Simulation summary

Formula  Space group  System  Theory  Density of states within about 0.2 eV of the Fermi energy [states/eV per atom]  Average Fermi velocity [10⁵ m/s]
indium gold antimonide (InAuSb2)  P3m1  at the lattice parameters of InGaSb2  RPBE  0.806  4.465